DFT results

Formula; Symmetry; Functional; Result
orthorhombic SrAs; #71; r2SCAN+rVV10; average volume per atom 32 A^3/atom
Mn3Ga; Fm-3m; r²SCAN; "ε′(633 nm) 2.1; Im(ε) at 633 nm 11"
tetragonal YFeCoB₂; #119; r²SCAN; mean interband ε″ (800–2500 nm) 29
CrBAsO; Pmc21; r²SCAN; "number of 3d electrons per chromium atom in filled states 4.9; band center ε_3d − EF of occupied Cr states -1.66 eV; number of 2p electrons per boron atom in filled states 1.5; band center ε_2p − EF of occupied B states -6.35 eV; number of 4s electrons per arsenic atom in filled states 1.5; band center ε_4s − EF of occupied As states -11.71 eV"
tetragonal Ba₂Rh₄Sn₃Bi; #115; r²SCAN; g(EF) 0.60 per eV per atom
monoclinic Ca₂Ga₂Ge; #12; r²SCAN; "zz component of the Ge electric-field-gradient tensor in its principal axis system 4.41 ×10²¹ V/m²; Ge quadrupolar asymmetry parameter ηQ 0.52; unsigned quadrupole coupling constant (QCC) of Ge 20.9 MHz; max. NQR freq. (Ge) 3.40 MHz"
tetragonal Ba₃Ca; #123; r²SCAN; "average Bader volume per Ba atom 56.4 Å^3; average Bader volume per Ca atom 70.9 Å^3"
orthorhombic BaHfCuAs₃; #63; r²SCAN; mean interband ε″ (800–2500 nm) 12